Task: estimate the DD-r2SCANH with spin-orbit coupling result for LaLuSe₃ [Cmcm, no. 63].
Answer: difference between the lowest direct and fundamental band gaps (E_dir − Eg) in DD-r2SCANH 0.56 eV

Q: What does r²SCAN give for Zr₅N₆ [Cmcm, no. 63]?
A: The ΔEf is -1.85 eV per atom.

Q: What does r2SCAN+rVV10 give for Ba₂Nb₂O₇ [Pnma, no. 62]?
A: The ΔEf is -3.24 eV per atom.

Task: estimate the GGA-PBEsol result for Y₂Ni₂Cd [P4/mbm, no. 127].
Answer: V/N 19.2 Å3/atom

Task: estimate the the study of doping limits (r2SCAN+rVV10, against HSE06's band edges) result for Ba5Sr3Ca8Si8 [P4mm].
Answer: n-type pinning energy below the CBM -0.87 eV

Q: What does r2SCAN+rVV10 give for CsTa2V4Sb6 [C2/m]?
A: The V/N is 24.4 Å3/atom.

Q: What does GGA-PBEsol give for M-YNbO₄?
A: The B0 is 154 GPa.

Task: estimate the r²SCAN result for Ti₃InGa₂ [Pmma, no. 51].
Answer: modulus of rigidity (G) 71 GPa and elastic modulus 177 GPa

Task: estimate the r²SCAN result for TaWMoAl [Pmmm, no. 47].
Answer: ΔEf -0.19 eV per atom

Q: What does an optimally tuned hybrid (PBE-based) give for CaHgMo2O8 [I-4]?
A: The tuned SR EXX fraction is 19.9 % and the WF spread Ω for the orbital used to tune the hybrid is 1.11 Å².

Task: estimate the HSE06 with spin-orbit coupling where it matters, at 300 K result for Cu₂BeSiSe₂S₂ [Pc, no. 7].
Answer: hole density-of-states effective mass (HSE06) 0.98 m_0

Task: estimate the r2SCAN+rVV10 result for the (1 1 0) surface plane of Li₂Te·2H₂O [Cmmm, no. 65].
Answer: ionization potential 5.05 eV